Calculated properties

Task: estimate the DFT-LDA result for Sn2CdZnSe4 (space group I-42m).
Answer: calculated Eg 0.16 eV

Task: estimate the HISS result for BaAuCu₂ (space group R3̄m).
Answer: calculated Eg 0.00 eV

Task: estimate the WC result for Ca₂MgMoO₆ (space group C2/m).
Answer: calculated Eg 2.33 eV

Task: estimate the r2SCAN meta-GGA result for CrPd₉Au₂ (space group I4/mmm) (I4/mmm chemical order, 56% hetero-pairs).
Answer: calculated Eg 0.00 eV

Q: What does DSH give for tetragonal pentaerythritol (C₅H₁₂O₄) (under 6 GPa)?
A: The calculated Eg is 9.31 eV.

Q: What does r²SCAN+SOC give for Hf₃Ga₂ (space group P4/mbm) (fixed Hf₃Si₂ cell)?
A: The calculated Eg is 0.00 eV.

Task: estimate the HSE06 hybrid DFT result for Mg₇S₅Se₂ (space group R3̄m) (-1.6% isotropic strain within the (0001) plane).
Answer: calculated Eg 2.80 eV

Task: estimate the M05-2X result for C₄H₅N₂O₃P (space group P2₁/c) (under 3 GPa).
Answer: calculated Eg 6.81 eV

Task: estimate the rVV10 result for C₄H₉As₇ (space group P2₁/m).
Answer: calculated Eg 0.00 eV

Q: What does ωB97X give for krypton (Kr) (space group P6₃/mmc) (uniaxial strain ε = -1% along [11̄00])?
A: The calculated Eg is 12.92 eV.
In experiments on unstrained Kr (solid, Fm-3m), the band gap is 11.6 eV (single crystal).

Task: estimate the HSE06 hybrid DFT result for MnGeS₃ (space group Cmcm).
Answer: calculated Eg 0.00 eV

Q: What does GW (G0W0 from HSE06) give for Be₄Zn₂Se₅Te (space group P3m1) (+1% biaxial strain in (0001), no Poisson relaxation)?
A: The calculated Eg is 3.44 eV.